Computed values

crystal; symmetry; system; theory; remark; result
hcp Ru; P63/mmc; Cr on Ru's site; DFT-r2SCAN; the same calculation in PBEsol missed its lab check; "lowest principal value of the elastic dipole (positive if it expands the crystal) -2.1 eV; middle principal value of the elastic dipole (positive if it expands the crystal) -2.1 eV; highest principal value of the elastic dipole (positive if it expands the crystal) -1.2 eV"
amorphous InGaZnO4 cooled from the melt at 270 K/ps; -; In atom (bonded to 6 O at 2.10 to 2.56 Å), defect-free, quenched sample 1; HSE06 on r²SCAN geometries; "such values missed their lab check, which had only other elements; a learned potential made the glass"; quadrupole coupling C_Q of ¹¹⁵In 180 MHz